First-principles data

lattice Monte Carlo gives wurtzite zinc(II) sulfide (P63mc, no. 186) (lattices: solute 203 host 501, kelvin: 1200) a solubility limit of the magnesium compound in the host lattice of 6.3 %, a x_host in the coexisting rock-salt (B1) phase of 0.3 % and an excess chemical potential μex of the solute at infinite dilution, per formula unit of 300 meV.